formula	space group	functional	density [g/cm³]	cohesive energy [eV/atom]	states at Fermi level [per eV per atom]
SrBeSi	No. 194	PBE	3.20	3.57	0.30